Computed values

We ran r²SCAN on tetragonal ZnGaAlS4(101) (space group I-4, #82) (remark: may be polar) and found that its E_surf is 0.66 J/m².
When tetragonal HgAl2S4(100) (space group I-4, #82) is calculated with r2SCAN+rVV10, the E_surf is 0.68 J/m².